First-principles data

formula, symmetry, system, functional, remark, density of states within about 0.2 eV of the Fermi level [states/eV per atom]
BaCa3Pd, Pm-3m, -, DFT-HSE06, doubtful, 0.633
BaNiSn₂Ge, #107, in the SrNiSn₂Ge lattice, r2SCAN+rVV10, -, 0.321